Simulation summary

With HSE06, we obtain for Be$_{3}$GaAsTe$_{3}$ (R3m) a calculated band gap of 2.09 eV. Calculations on Mg$_{3}$GeSe$_{4}$ (I4/mmm) with r2SCAN+rVV10 yield a formation energy of -1.13 eV per atom. Calculations on KReO$_{4}$ (I$\bar{4}$2m) with HSE06 yield a calculated band gap of 5.69 eV. With rev-vdW-DF2, we obtain for SrPbO$_{2}$ (Fdd2) a calculated band gap of 1.63 eV. Calculations on TbCo2B2 (I4/mmm) with PBE yield a formation energy of -0.57 eV per atom. With r2SCAN+U, we obtain for CoPa$_{2}$O$_{6}$ (Pbcn) a magnetic moment of 0.00 μB per atom. With r2SCAN, we obtain for CaBi$_{2}$Se$_{2}$S$_{2}$ (R$\bar{3}$m) a volume of 27.6 Å³ per atom. Calculations on NH$_{4}$SF$_{3}$ (P1) with r2SCAN+rVV10 yield a magnetic moment of 0.00 μB per atom. Calculations on KPdPS$_{4}$ (P4$_{2}$/mnm) with DD-r2SCANH with spin-orbit coupling yield a calculated band gap of 3.45 eV. With PBE, we obtain for Cs$_{6}$K$_{6}$As$_{2}$Te$_{3}$ (R$\bar{3}$m) a density of 3.03 g/cm³, an energy above competing phases of 34 meV/atom and a cohesive energy of 2.01 eV/atom. With r2SCAN+U, we obtain for SrFeO$_{2}$F (Ima2) a magnetic moment of 0.00 μB per atom. Calculations on Al$_{2}$W$_{3}$O$_{12}$ (R32) with r2SCAN yield a volume of 14.7 Å³ per atom. With r2SCAN+rVV10, Reuss's bound at 300 K, we obtain for Te$_{2}$Cl (Pnma) a Reuss bulk modulus at 300 K by r2SCAN of 17.5 GPa. Calculations on NaH (F$\bar{4}$3m) with PBE yield a magnetic moment of 0.00 μB per atom. Calculations on SrTlBi$_{2}$ (P4/mmm) with r2SCAN yield a calculated band gap of 0.00 eV. Calculations on Ba$_{2}$OsH$_{6}$ (Fm$\bar{3}$m) with r2SCAN yield a magnetic moment of 0.00 μB per atom. With r2SCAN+rVV10, we obtain for Mn$_{4}$Ni$_{4}$Be$_{2}$P (P4/nmm) a formation energy of -0.37 eV per atom. With r2SCAN, we obtain for Sc$_{3}$ZrAs$_{3}$S (P4/mmm) a volume of 19.8 Å³ per atom. With r2SCAN linear response, mean field, we obtain for Cs$_{3}$Co$_{2}$Fe$_{3}$O$_{10}$ (C2) a mean-field Néel temperature by linear response of 2254 K. Calculations on Hf$_{3}$Ta$_{5}$V$_{16}$ (P$\bar{4}$3m) with r2SCAN (remark: the magnetic order is undecided) yield a largest atomic moment of 0.25 μB, a magnetisation of 0.17 T, a size of the spin polarisation at Fermi level of 39 % and a lead of parallel spins over the best other order of 3 meV per magnetic atom. Calculations on Mn4FeCo3 (P4/nmm) with r2SCAN yield a largest atomic moment of 3.42 μB, a magnetisation of 0.00 T, a size of the spin polarisation at Fermi level of 0.0 % and a lead of parallel spins over the best other order of -124 meV per magnetic atom. Calculations on Pd2TeO6 (P312) with HSE06 yield a magnetic moment of 0.00 μB per atom. Calculations on SiHF$_{3}$ (Pnma) with r2SCAN+D4 yield a magnetic moment of 0.00 μB per atom. Calculations on Na2La2Fe2Cl3 (P-3m1) (double counting: following, kelvin: 600) with PBEsol+DMFT at 600 K, paramagnetic yield a paramagnet's gap by DMFT of 0.0 eV, a mass enhancement by DMFT of 2.1, an electronic heat capacity coefficient γ by DMFT, per formula unit of 61.1 mJ/(mol K²), a paramagnet's largest lasting local moment along one axis by DMFT of 1.0 μB and a largest instantaneous local moment along one axis by DMFT of 2.02 μB.